DFT results

| compound | system | theory | remark | co-adsorption energy of both molecules before reaction (negative if bound) [eV] | reaction energy (from the separated reactants to the separated products) [eV] | reaction energy (from the separated reactants to the adsorbed products, before desorption) [eV] |
|---|---|---|---|---|---|---|
| α-cristobalite SiO2(101) with 4.9 OCH3 per nm² | etch step (*O)3Si(OCH3) + HF(g) + HF(g) → (*O)2SiF(OCH3) + *OH + HF(g) (HF breaking the Si-O back bond, with a second HF as the proton's relay), 1.63 nm² cell | HSE06-D3(BJ)//r2SCAN+rVV10 with a ωB97M-V cluster correction | not checked against measurements | -0.86 | 0.46 | 0.10 |